crystal & space group & case & theory & remark & result \\
\hline
AlRu₄Ti₃ & - & (100) surface slab, ~9 Å thick ({110} of the parent cubic lattice), outermost Al replaced by Ga & PBEsol & - & vacuum work function 4.63 eV \\
Ba2Cu4Zn5 & C2/m & - & PBEsol & without LO-TO splitting & ω_max(Γ) 250 cm-1 \\
MgMnSi & P4/nmm, #129 & V_Mg (q = 0) center, 24-atom simulation cell, with respect to the elemental phases & r2SCAN & doubtful & formation energy 1.87 eV \\
KNa₂O₄V & - & (100) surface slab, ca. 14 Å thick, in the ordered crystal's own setting, outermost O sites occupied by S & PBEsol & - & valence band maximum below the vacuum level 6.37 eV \\
Rh₃Sn & Pm3̄m, #221 & Sb_Sn center, substituted fraction x = 1/8 & r2SCAN & - & near-Fermi-level density of states (DOS, window half-width ≈ 0.4 eV) 0.963 states/eV per atom \\
delafossite CuAlO2 & R-3m & Ni substituting for Al, 1 in 7 & r²SCAN-L & - & computed largest energy gap near the Fermi level 1.684 eV; computed electronic gap between occupied and empty levels 0.000 eV \\
HgO₃Te & P1̄, #2 & Cd_Hg center (5-fold site), substituted fraction x = 1/8 & HSE06 & - & substitution energy E_sub -1.91 eV \\
FeNi₃Pt₃ & R3m, #160 & (112̄0) surface, 5.3 Å thick film & PBEsol & - & near-Fermi-level density of states (DOS, window half-width ≈ 0.2 eV) 1.618 states/eV per atom; spin polarization near the Fermi level -58.92 %; highest spin magnetic moment among all atomic sites 3.047 μB \\
Sb2SSeI2 & Pm & sheet, 1 layer & PBEsol+D3(BJ) & doubtful & EA 4.50 eV \\
Mg₃O₈V₂ & Cmce, #64 & Ca_Mg center (site 2 of 2), substituted fraction x = 1/6 & PBEsol & - & substitution energy E_sub -0.55 eV \\
Au₄La & I4/mmm, #139 & (001) surface, 4.8 Å thick film & HISS & - & computed energy band gap 0.00 eV \\
Li2S & P63/mmc & (11-20) surface, 7.8 Å film & LAK & - & valence band maximum below the vacuum level 5.39 eV \\